First-principles data

crystal	method	grain boundary energy per unit area [J/m2]
Mo Σ11(332) grain boundary	r2SCAN (on a learned potential's structure, mesh ang: 45)	1.948